Computed values

Q: What does PET-MAD-S 1.6 (machine-learned potential) give for CdHgS2 (#122)?
A: The ΔHf is -0.53 eV per atom.

Q: What does r2SCAN+SOC give for Sc6Bi2SbS3 (#12)?
A: The ΔHf is -1.47 eV per atom.

Task: estimate the PET-OMat-S (machine-learned potential) result for ZrTaRu2 (#123).
Answer: ΔHf -0.47 eV per atom

Task: estimate the HSE06 result for Ti4C3Si (#25).
Answer: ΔHf -0.35 eV per atom

Task: estimate the RPA@r2SCAN result for LiHSe (#160) (remark: doubtful: it includes the strain energy of another functional's geometry).
Answer: ΔHf -0.66 eV per atom

Task: estimate the GGA-PBEsol result for In2Al5P3As4 (R3m).
Answer: ΔHf -0.39 eV per atom

Q: What does HSE06 give for Rb2CdF6 (Fm-3m)?
A: The ΔHf is -1.79 eV per atom.

Q: What does r²SCAN give for In3BN2SbP (#8)?
A: The ΔHf is 0.04 eV per atom.